First-principles data

- one NH3 molecule on free-standing monolayer 1H-MoS2 with a vacancy of one Mo and all its six S neighbours: rev-vdW-DF2 on r2SCAN+rVV10 geometries (remark: r2SCAN+rVV10 missed its lab check on the few such cases measured; the empty opening is metastable; the gas bonds to the opening on its way, and may stay there; the molecule can also react with the sheet; partly strain, at r2SCAN+rVV10's lattice constant; only a gas that has settled in a well meets a barrier) permeation TS energy (gas-phase reference) -1.12 eV
- one Cl2 molecule on a free-standing h-BN monolayer with a pore of four hexagons fused like pyrene (16 atoms removed), each of the 10 pore-edge atoms saturated by one H, faces of the relaxed defect differ, and one is labelled the upper face: RPBE-D3(0) on r2SCAN+rVV10 geometries (remark: r2SCAN+rVV10 missed its lab check on the few such cases measured; bonds of the sheet break open; the molecule pulls one of the sheet's atoms from its place; HCl comes free of the sheet; one such state, which may not be the lowest) energy relative to the free gas (dissociated) -2.50 eV
- lone H2 molecule on pristine, unsupported monolayer 1H-WS2: RPBE-D3(0) on r2SCAN+rVV10 geometries (remark: r2SCAN+rVV10 missed its lab check on the few such cases measured; the gas bonds to the opening on its way, and may stay there; the molecule splits and forms again on the way; partly strain, at r2SCAN+rVV10's lattice constant) permeation TS energy (gas-phase reference) 5.28 eV